First-principles data

In2Al4As5Bi [P3m1] / PBEsol (remark: without LO-TO splitting) / maximum zone-center phonon frequency (no LO-TO splitting) 359 cm⁻¹
BCl<sub>5</sub>GeH<sub>3</sub>NSi [P2<sub>1</sub>/m, No. 11] / MACE-MPA-0+D3(BJ) (machine-learned potential) (remark: without LO-TO splitting) / maximum zone-center phonon frequency (no LO-TO splitting) 2079 cm⁻¹